Calculated properties

| crystal | symmetry | system | theory | remark | shortest interatomic distance d(Si–O) at the highest stress for pairs that were neighbours before straining [angstrom] | maximum Si–O bond length at peak stress (bonds as defined in the unstrained crystal) [angstrom] |
|---|---|---|---|---|---|---|
| SiO₂ | P4₁2₁2 | α-cristobalite structure, in shear on (011) along [100], other stresses relaxed | DFT (r2SCAN) | past the first instability in r2SCAN | 1.6 | 1.67 |